Relaxed structures from a DFT study of Al on Si's site next to a vacancy of N in Si2N2O (Cmc21)

They can include metastable forms and reference structures, such as a clean host or a free molecule. Learned potentials proposed many of the starting structures, and made any amorphous part.

A periodic cell (AlN63O32Si63, charge -2), relaxed in DD-r2SCAN (31.1% exact exchange):
159
Lattice="-4.4162 -8.2106 -9.6588 4.4162 8.2106 -9.6588 13.2486 2.7369 0" pbc="T T T"
N 1.93 -0.666 -17.675
N 11.311 2.076 -17.65
N 6.295 1.968 -17.648
O 8.819 1.138 -17.132
O 13.26 3.876 -17.123
Si 1.576 0.828 -16.901
Si 7.261 0.785 -16.898
Si 10.39 0.844 -16.896
Si 11.695 3.568 -16.893
N 2.439 -2.06 -15.247
N 6.892 0.65 -15.232
N 1.946 0.673 -15.24
N 10.756 0.697 -15.229
N 2.496 3.409 -15.243
N 6.367 3.377 -15.242
N 11.312 3.417 -15.233
O -0.005 -1.12 -14.707
O 8.835 -1.138 -14.702
O 4.417 1.585 -14.712
O 8.837 4.356 -14.713
Si 1.564 -0.815 -14.454
Si 7.267 -0.843 -14.473
Si 10.4 -0.813 -14.482
Si 2.852 1.908 -14.47
Si 5.982 1.896 -14.483
Si 11.682 1.923 -14.469
Si 7.257 4.666 -14.539
Si 10.401 4.653 -14.474
N 6.893 4.798 -12.859
N 2.453 -3.418 -12.819
N 6.342 -3.416 -12.799
N 1.95 -0.687 -12.805
N 6.895 -0.688 -12.809
N 10.774 -0.663 -12.817
N 6.357 2.049 -12.821
N 2.468 2.059 -12.82
N 11.312 2.067 -12.807
N 10.79 4.786 -12.811
N 15.191 7.538 -12.824
O -0.003 -4.36 -12.304
O 4.405 -1.614 -12.336
O 8.834 1.131 -12.314
O 4.423 3.867 -12.343
O 13.276 3.854 -12.27
O 8.843 6.599 -12.317
Si -1.568 -4.659 -12.091
Si 1.563 -4.662 -12.061
Si 5.953 -1.913 -12.055
Si 7.273 0.816 -12.067
Si 2.858 3.555 -12.075
Si 5.986 3.563 -12.095
Si 7.266 6.302 -12.121
Si 10.406 6.283 -12.069
Si 2.835 -1.929 -11.992
Si 1.603 0.79 -11.987
Si 10.4 0.833 -12.048
Si 11.717 3.555 -12.038
N 1.956 -4.855 -10.414
N -1.946 -4.795 -10.423
N 6.96 -4.779 -10.402
N 2.545 -2.127 -10.37
N 6.344 -2.052 -10.394
N 2.026 0.697 -10.381
N 6.909 0.683 -10.401
N 10.742 0.702 -10.382
N 6.359 3.428 -10.428
N 11.324 3.41 -10.379
N 2.52 3.465 -10.412
N 10.774 6.134 -10.404
N 6.89 6.167 -10.447
N 11.305 8.851 -10.411
N 15.167 8.915 -10.405
O 8.816 4.344 -9.976
O -0.018 -6.632 -9.926
O 4.473 -3.986 -9.922
O 8.839 -1.145 -9.876
O 4.442 1.659 -9.853
O 4.416 7.048 -9.891
O 13.265 7.072 -9.892
O -0.003 -1.235 -9.779
Si -1.576 -6.297 -9.68
Si 1.55 -6.334 -9.663
Si 2.902 -3.607 -9.674
Si 5.996 -3.57 -9.655
Si 10.406 -0.809 -9.654
Si 5.999 1.933 -9.655
Si 10.371 4.633 -9.659
Si 7.266 4.67 -9.688
Si 5.976 7.395 -9.682
Si 11.698 7.36 -9.652
Si 14.829 7.402 -9.655
Si 16.106 10.133 -9.655
Si 7.274 -0.821 -9.647
Si 2.856 1.941 -9.65
Si 11.742 1.905 -9.613
Al 1.616 -0.791 -9.248
N -1.934 -6.144 -8.009
N 2.632 -3.601 -7.982
N 6.391 -3.406 -7.997
N 6.919 -0.67 -7.982
N 10.806 -0.659 -7.993
N 2.456 2.137 -8.004
N 6.394 2.08 -7.995
N 6.919 4.814 -8.013
N 10.602 4.784 -7.979
N 11.331 7.488 -7.986
N 15.201 7.577 -7.995
N 11.334 2.115 -7.945
O 0.036 -4.354 -7.483
O 8.859 1.137 -7.469
O 4.439 3.912 -7.482
Si 2.839 -1.947 -7.403
O 4.456 -1.633 -7.445
Si 1.316 0.919 -7.402
O 8.808 6.698 -7.438
Si 1.604 -4.709 -7.257
Si -1.531 -4.646 -7.248
Si 6.001 -1.916 -7.233
Si 7.292 0.831 -7.238
Si 10.431 0.848 -7.233
Si 2.865 3.59 -7.25
Si 5.996 3.576 -7.248
Si 11.617 3.645 -7.191
O 13.061 4.34 -7.23
Si 7.253 6.316 -7.241
Si 10.357 6.299 -7.229
N 2.444 -2.081 -5.665
N 1.897 0.701 -5.68
N 6.389 -2.069 -5.57
N 6.904 0.679 -5.576
N 10.782 0.67 -5.571
N 6.349 3.414 -5.583
N 2.499 3.45 -5.583
N 10.753 6.141 -5.566
N 11.217 3.398 -5.544
O -0.013 -1.103 -5.082
O 8.848 -1.133 -5.065
O 4.404 1.599 -5.091
O 8.796 4.37 -5.045
Si 1.576 -0.8 -4.936
Si 2.819 1.901 -4.9
Si 7.284 -0.824 -4.825
Si 10.414 -0.827 -4.829
Si 5.963 1.911 -4.836
Si 11.678 1.922 -4.822
Si 7.232 4.665 -4.811
Si 10.357 4.654 -4.794
N 1.959 -0.67 -3.239
N 6.906 -0.689 -3.163
N 6.339 2.043 -3.171
N 2.47 2.065 -3.21
N 11.315 2.057 -3.153
O 8.827 1.132 -2.653
O 13.253 3.866 -2.694
Si 1.571 0.816 -2.469
Si 7.262 0.815 -2.413
Si 10.393 0.824 -2.412
Si 11.697 3.561 -2.414
N 1.92 0.681 -0.787

A periodic cell (AlN63O32Si63, charge -1, net moment 1 μB), relaxed in r2SCAN:
159
Lattice="-4.4423 -8.2515 -9.7119 4.4423 8.2515 -9.7119 13.327 2.7505 0" pbc="T T T"
N 1.938 -0.69 -17.753
N 6.383 2.063 -17.751
N 11.382 2.083 -17.771
O 8.888 1.162 -17.256
O 13.335 3.913 -17.272
Si 1.572 0.82 -16.995
Si 7.32 0.822 -17.003
Si 10.463 0.852 -16.989
Si 11.755 3.601 -17.033
N 11.361 3.478 -15.388
N 2.506 -2.077 -15.323
N 1.949 0.675 -15.324
N 6.957 0.688 -15.326
N 10.834 0.737 -15.317
N 2.511 3.419 -15.301
N 6.357 3.44 -15.322
O 0.011 -1.162 -14.858
O 8.852 4.352 -14.924
O 8.918 -1.128 -14.774
O 4.448 1.571 -14.811
Si 1.574 -0.835 -14.567
Si 7.339 -0.818 -14.564
Si 2.877 1.905 -14.552
Si 6.016 1.922 -14.57
Si 7.303 4.683 -14.587
Si 10.419 4.688 -14.599
Si 10.49 -0.758 -14.535
Si 11.775 2.011 -14.547
N 2.523 -3.453 -12.89
N 6.393 -3.427 -12.895
N 1.98 -0.705 -12.905
N 6.957 -0.669 -12.893
N 10.889 -0.587 -12.863
N 2.516 2.05 -12.879
N 6.392 2.076 -12.898
N 6.953 4.83 -12.905
N 10.705 4.777 -12.941
N 15.261 7.552 -12.882
O 13.338 3.768 -12.47
O 0.016 -4.347 -12.37
O 4.456 -1.6 -12.398
O 8.905 1.182 -12.397
O 4.445 3.913 -12.39
O 8.881 6.708 -12.354
Si 1.548 0.802 -12.152
Al 11.669 3.364 -12.222
Si 10.445 6.265 -12.157
Si 1.585 -4.687 -12.137
Si -1.566 -4.63 -12.121
Si 2.887 -1.934 -12.141
Si 6.026 -1.911 -12.15
Si 7.338 0.845 -12.143
Si 10.5 0.949 -12.057
Si 2.875 3.563 -12.133
Si 6.02 3.589 -12.146
Si 7.321 6.344 -12.141
N 1.952 -4.831 -10.463
N 6.94 -4.812 -10.476
N 2.506 -2.07 -10.466
N 6.375 -2.054 -10.477
N 1.933 0.675 -10.464
N 6.961 0.692 -10.469
N 2.511 3.433 -10.456
N 6.383 3.437 -10.47
N 6.93 6.182 -10.471
N 10.833 6.153 -10.472
N 11.386 8.915 -10.468
N 15.264 8.933 -10.468
N -1.936 -4.818 -10.448
N 10.792 0.655 -10.367
N 11.391 3.39 -10.38
O 0.005 -6.666 -9.963
O 4.44 -3.91 -9.968
O 4.444 1.585 -9.953
O 8.884 4.354 -9.958
O 4.437 7.102 -9.974
O 13.332 7.089 -9.952
O -0.005 -1.215 -9.933
O 8.873 -1.207 -9.942
Si -1.563 -6.332 -9.707
Si 1.579 -6.344 -9.715
Si 2.869 -3.58 -9.712
Si 6.009 -3.567 -9.732
Si 10.439 -0.856 -9.671
Si 1.555 -0.834 -9.713
Si 7.313 -0.825 -9.716
Si 2.867 1.913 -9.709
Si 6.017 1.925 -9.715
Si 11.748 1.909 -9.661
Si 10.477 4.633 -9.711
Si 7.321 4.675 -9.715
Si 6.009 7.423 -9.715
Si 11.751 7.394 -9.722
Si 14.901 7.423 -9.705
Si 16.192 10.178 -9.724
N 6.39 -3.406 -8.072
N -1.926 -6.199 -8.03
N 2.491 -3.432 -8.039
N 1.932 -0.672 -8.036
N 6.932 -0.665 -8.048
N 10.792 -0.72 -7.99
N 11.423 2.03 -7.969
N 2.502 2.079 -8.03
N 6.388 2.074 -8.04
N 6.949 4.819 -8.039
N 10.807 4.806 -8.015
N 11.391 7.56 -8.042
N 15.276 7.586 -8.032
O 4.429 -1.588 -7.562
O -0.008 -4.347 -7.537
O 8.888 1.159 -7.517
O 4.447 3.913 -7.528
O 13.323 3.927 -7.52
O 8.888 6.672 -7.517
Si -1.573 -4.691 -7.264
Si 1.563 -4.676 -7.288
Si 2.861 -1.915 -7.29
Si 6.002 -1.908 -7.304
Si 1.565 0.841 -7.281
Si 7.315 0.834 -7.281
Si 10.456 0.81 -7.255
Si 2.872 3.596 -7.274
Si 6.018 3.583 -7.283
Si 11.754 3.571 -7.272
Si 7.318 6.328 -7.283
Si 10.46 6.323 -7.28
N 2.489 -2.051 -5.616
N 6.357 -2.046 -5.636
N 1.934 0.707 -5.602
N 6.942 0.682 -5.608
N 10.816 0.669 -5.58
N 6.391 3.429 -5.608
N 11.394 3.432 -5.593
N 2.511 3.474 -5.594
N 10.851 6.191 -5.605
O -0.001 -1.156 -5.093
O 8.878 -1.172 -5.112
O 4.433 1.607 -5.096
O 8.897 4.35 -5.11
Si 1.568 -0.81 -4.854
Si 7.303 -0.841 -4.86
Si 6.01 1.918 -4.854
Si 7.324 4.669 -4.856
Si 10.469 4.68 -4.856
Si 10.447 -0.848 -4.842
Si 11.752 1.916 -4.848
Si 2.862 1.955 -4.847
N 1.945 -0.664 -3.183
N 6.94 -0.716 -3.186
N 6.381 2.05 -3.18
N 2.484 2.11 -3.174
N 11.381 2.062 -3.174
O 8.876 1.14 -2.682
O 13.327 3.909 -2.678
Si 1.575 0.846 -2.426
Si 7.304 0.794 -2.434
Si 10.448 0.817 -2.428
Si 11.756 3.578 -2.433
N 1.942 0.686 -0.752

A periodic cell (AlN63O32Si63, charge -2), relaxed in r2SCAN:
159
Lattice="-4.4423 -8.2515 -9.7119 4.4423 8.2515 -9.7119 13.327 2.7505 0" pbc="T T T"
N 1.933 -0.671 -17.768
N 6.325 1.976 -17.742
N 11.386 2.084 -17.744
O 8.872 1.161 -17.235
O 13.338 3.914 -17.226
Si 1.582 0.834 -16.992
Si 7.306 0.791 -16.99
Si 10.45 0.849 -16.988
Si 11.765 3.587 -16.984
N 2.463 -2.068 -15.327
N 1.95 0.678 -15.32
N 6.941 0.656 -15.313
N 10.813 0.702 -15.31
N 2.519 3.429 -15.324
N 6.396 3.397 -15.323
N 11.387 3.436 -15.313
O 8.887 -1.16 -14.792
O -0.004 -1.144 -14.797
O 4.443 1.576 -14.802
O 8.889 4.359 -14.803
Si 7.312 -0.849 -14.552
Si 10.46 -0.819 -14.561
Si 6.016 1.905 -14.562
Si 7.302 4.689 -14.617
Si 10.46 4.674 -14.553
Si 1.572 -0.822 -14.531
Si 2.871 1.916 -14.548
Si 11.753 1.931 -14.548
N 2.477 -3.437 -12.886
N 6.372 -3.434 -12.866
N 1.953 -0.693 -12.871
N 6.944 -0.693 -12.876
N 10.83 -0.669 -12.885
N 2.491 2.068 -12.887
N 6.387 2.057 -12.888
N 11.387 2.075 -12.875
N 6.942 4.82 -12.925
N 10.847 4.807 -12.879
N 15.273 7.574 -12.891
O -0.002 -4.363 -12.381
O 4.431 -1.603 -12.411
O 8.887 1.154 -12.39
O 4.449 3.905 -12.419
O 8.896 6.649 -12.394
O 13.355 3.89 -12.346
Si -1.575 -4.68 -12.156
Si 6.019 3.583 -12.159
Si 7.311 6.335 -12.185
Si 1.571 -4.683 -12.127
Si 2.855 -1.937 -12.056
Si 5.987 -1.92 -12.12
Si 1.61 0.797 -12.052
Si 7.318 0.822 -12.132
Si 10.461 0.839 -12.114
Si 2.877 3.575 -12.141
Si 11.788 3.574 -12.103
Si 10.466 6.316 -12.134
N 1.96 -4.876 -10.468
N -1.949 -4.817 -10.477
N 7.008 -4.801 -10.455
N 6.958 0.688 -10.455
N 6.389 3.447 -10.481
N 2.543 3.485 -10.466
N 6.939 6.199 -10.499
N 10.83 6.166 -10.458
N 11.38 8.898 -10.465
N 15.249 8.961 -10.459
N 2.568 -2.133 -10.422
N 6.375 -2.061 -10.448
N 2.028 0.701 -10.434
N 10.8 0.708 -10.437
N 11.399 3.429 -10.432
O -0.018 -6.683 -9.988
O 4.499 -4.023 -9.985
O 8.869 4.347 -10.039
O 4.442 7.066 -9.955
O 13.343 7.089 -9.956
O 8.892 -1.168 -9.94
O 4.468 1.648 -9.919
O -0.001 -1.258 -9.832
Si 1.558 -6.367 -9.715
Si -1.583 -6.33 -9.731
Si 2.92 -3.626 -9.726
Si 6.029 -3.589 -9.706
Si 7.319 -0.827 -9.699
Si 10.466 -0.814 -9.707
Si 2.874 1.948 -9.703
Si 6.031 1.941 -9.707
Si 11.815 1.913 -9.664
Si 7.312 4.691 -9.739
Si 10.43 4.654 -9.71
Si 6.009 7.43 -9.733
Si 11.769 7.394 -9.704
Si 14.915 7.437 -9.707
Si 16.203 10.181 -9.708
Al 1.625 -0.797 -9.296
N 6.968 4.836 -8.053
N -1.938 -6.177 -8.049
N 2.655 -3.62 -8.023
N 6.419 -3.425 -8.037
N 6.969 -0.676 -8.023
N 10.863 -0.663 -8.034
N 2.48 2.142 -8.046
N 6.423 2.088 -8.036
N 11.406 2.125 -7.986
N 10.657 4.806 -8.019
N 11.406 7.523 -8.027
N 15.283 7.61 -8.036
O 0.037 -4.358 -7.533
O 4.481 -1.617 -7.498
O 8.91 1.161 -7.519
O 4.465 3.949 -7.531
O 8.86 6.749 -7.489
Si 2.854 -1.951 -7.445
Si 1.323 0.918 -7.445
Si -1.538 -4.667 -7.287
Si 1.613 -4.731 -7.296
Si 6.032 -1.923 -7.272
Si 7.336 0.837 -7.276
Si 10.49 0.854 -7.271
Si 2.884 3.607 -7.289
Si 6.029 3.595 -7.286
O 13.139 4.377 -7.283
Si 7.299 6.349 -7.279
Si 10.416 6.332 -7.268
Si 11.689 3.665 -7.231
N 2.467 -2.089 -5.693
N 1.9 0.705 -5.707
N 6.417 -2.077 -5.598
N 6.952 0.684 -5.604
N 10.836 0.676 -5.598
N 6.38 3.432 -5.611
N 11.295 3.418 -5.571
N 2.52 3.467 -5.611
N 10.809 6.175 -5.594
O 8.9 -1.157 -5.102
O -0.013 -1.129 -5.118
O 4.43 1.59 -5.128
O 8.85 4.372 -5.082
Si 1.584 -0.806 -4.961
Si 7.328 -0.83 -4.851
Si 10.473 -0.832 -4.854
Si 2.837 1.907 -4.925
Si 5.996 1.919 -4.861
Si 11.75 1.93 -4.848
Si 7.278 4.686 -4.836
Si 10.418 4.675 -4.82
N 1.962 -0.675 -3.252
N 6.955 -0.694 -3.178
N 2.493 2.073 -3.223
N 6.369 2.051 -3.186
N 11.39 2.066 -3.167
O 8.879 1.156 -2.677
O 13.331 3.904 -2.717
Si 1.579 0.822 -2.481
Si 7.307 0.821 -2.426
Si 10.453 0.831 -2.424
Si 11.768 3.581 -2.426
N 1.924 0.686 -0.787
